Calculated properties

When the O_Br defect in Ta₃SBr₇ (Cm, monoclinic) (site multiplicity 4, Wyckoff letter b, coordinates 0.18, 0.25, 0.27) is calculated with HSE06, the (+/0) CTL above the VBM is 0.35 eV, the (+/0) CTL below the CBM is 1.24 eV, the (0/-) CTL above the VBM is 1.31 eV and the (0/-) CTL below the CBM is 0.27 eV.